Simulation summary

* Pd12Au3Bi in P4/mmm, Ag substituting for Pd (site 3 of 5), 1 in 24: r²SCAN mean density of states in a window of roughly ±0.4 eV centred on E$_{F}$ 0.955 states/eV per atom
* La$_{2}$RuSi in R3m: r²SCAN (remark: doubtful: the average over energy may be far from the value at the Fermi level itself, and can even change the other way) mean density of states in a window of roughly ±0.4 eV centred on E$_{F}$ 0.994 states/eV per atom
* ordered HfAs$_{0.5}$P$_{0.5}$ in R3m, V$_\text{As}^{0}$ defect, calculated in a cell of 52 atoms: HSE06 mean density of states in a window of roughly ±0.4 eV centred on E$_{F}$ 0.202 states/eV per atom
* ω-tungsten diboride, Co$_\text{W}$ defect, substituted fraction x = 1/16: PBEsol mean density of states in a window of roughly ±0.4 eV centred on E$_{F}$ 0.295 states/eV per atom
* ScAgGe in P$\bar{6}$m2, Ga$_\text{Ge}$ defect, substituted fraction x = 1/12: r²SCAN mean density of states in a window of roughly ±0.4 eV centred on E$_{F}$ 0.256 states/eV per atom
* ordered In$_{0.5}$Ga$_{0.5}$S in I4/mcm, Si$_\text{Ga}$ defect, substituted fraction x = 1/8: r²SCAN mean density of states in a window of roughly ±0.4 eV centred on E$_{F}$ 0.048 states/eV per atom
* Sc$_{3}$GeN$_{2}$ in P6$_{3}$/mmc, V$_\text{Sc}^{0}$ defect (6-fold site), calculated in a cell of 36 atoms: r²SCAN mean density of states in a window of roughly ±0.4 eV centred on E$_{F}$ 0.172 states/eV per atom
* V$_{2}$W in P6$_{3}$/mmc: OFR2 mean density of states in a window of roughly ±0.4 eV centred on E$_{F}$ 0.757 states/eV per atom
* LaCoIn$_{5}$ in P4/mmm, Mn$_\text{Co}$ defect, substituted fraction x = 1/4: PBEsol mean density of states in a window of roughly ±0.4 eV centred on E$_{F}$ 0.516 states/eV per atom, DOS spin polarization near E$_{F}$ -8.19 %, net magnetic moment of the simulation cell (spin only) 1.981 μ_B, max. atomic spin moment m$_{s}$ 2.856 μ_B
* Ge2C in I41/amd: GFN1-xTB (tight binding) mean density of states in a window of roughly ±0.4 eV centred on E$_{F}$ 0.114 states/eV per atom
* Ag$_{5}$Cu$_{4}$ in R3, Au$_\text{Ag}$ defect (site 1 of 3), 5% Au doping: r2SCAN+SOC mean density of states in a window of roughly ±0.4 eV centred on E$_{F}$ 0.274 states/eV per atom
* ZrPd$_{9}$Au$_{2}$ in P4/mmm, Cu$_\text{Au}$ defect, substituted fraction x = 1/4: LDA mean density of states in a window of roughly ±0.4 eV centred on E$_{F}$ 0.866 states/eV per atom
* IrCo6Ni5 in Cmmm: PBEsol mean density of states in a window of roughly ±0.4 eV centred on E$_{F}$ 1.235 states/eV per atom, DOS spin polarization near E$_{F}$ -48.96 %, max. atomic spin moment m$_{s}$ 1.691 μ_B
* tetragonal YC2 in I4/mmm, O substituting for C, 1 in 16: SCAN+rVV10 mean density of states in a window of roughly ±0.4 eV centred on E$_{F}$ 0.249 states/eV per atom
* RhHg2 in P4/mmm, Zn substituting for Hg, 1 in 16: WC mean density of states in a window of roughly ±0.4 eV centred on E$_{F}$ 0.399 states/eV per atom
* ordered Ga$_{0.7}$Al$_{0.3}$ in P$\bar{1}$, V$_\text{Ga}^{0}$ defect (site 2 of 4), calculated in a cell of 30 atoms: r²SCAN mean density of states in a window of roughly ±0.4 eV centred on E$_{F}$ 0.373 states/eV per atom
* Hf$_{3}$SSe$_{3}$Te$_{2}$ in P3m1, Cl$_\text{S}$ defect, substituted fraction x = 1/4: r2SCAN+D3(BJ) mean density of states in a window of roughly ±0.4 eV centred on E$_{F}$ 0.252 states/eV per atom
* CaCu$_{6}$Al$_{6}$ in C2/m, V$_\text{Al}^{0}$ defect (site 2 of 3), calculated in a cell of 26 atoms: HSEsol mean density of states in a window of roughly ±0.4 eV centred on E$_{F}$ 0.282 states/eV per atom
* NiCuS4, sheet: HSE12 mean density of states in a window of roughly ±0.4 eV centred on E$_{F}$ 0.279 states/eV per atom
* Zr3FeAl3Si2 in P-62m, Hf substituting for Zr, 16.7% Hf: r²SCAN mean density of states in a window of roughly ±0.4 eV centred on E$_{F}$ 0.575 states/eV per atom
* Mg$_{2}$YSi$_{2}$ in P4/mmm, V$_\text{Mg}^{0}$ defect (site 2 of 2), calculated in a cell of 30 atoms: LAK mean density of states in a window of roughly ±0.4 eV centred on E$_{F}$ 0.290 states/eV per atom
* Pd9CuIn2 in P4/mmm, neutral Cu-on-Pd antisite (site 2 of 4), 24-atom cell: MN15-L mean density of states in a window of roughly ±0.4 eV centred on E$_{F}$ 0.665 states/eV per atom
* CaLa$_{4}$Se$_{5}$ in I4/m, C$_\text{i}^{0}$ defect, calculated in a cell of 30 atoms: HSE06 mean density of states in a window of roughly ±0.4 eV centred on E$_{F}$ 0.333 states/eV per atom
* MgCo$_{2}$P$_{2}$ in I4/mmm, Sr$_\text{Mg}$ defect, substituted fraction x = 1/5: HSEsol mean density of states in a window of roughly ±0.4 eV centred on E$_{F}$ 0.274 states/eV per atom, DOS spin polarization near E$_{F}$ 17.94 %, net magnetic moment of the simulation cell (spin only) 6.79 μ_B, max. atomic spin moment m$_{s}$ 0.823 μ_B